Q: What does G0W0 from r²SCAN give for TlSe-type In0.5Ga0.5Se (I4/mcm, no. 140)?
A: The inelastic mean free path of electrons at 5 eV from one-shot GW is 3.5 nm.

Task: estimate the G0W0 from r²SCAN result for Ag6Au3In (P21/m).
Answer: inelastic mean free path of electrons at 5 eV from one-shot GW 3.43 nm